[DFT (PBEsol)] YCo (Cmcm): calculated energy gap = 0.00 eV
[N12] URhGa (P-62m): calculated energy gap = 0.00 eV [expt.: band gap = 0 eV (ZrNiAl type, a metal, no gap)]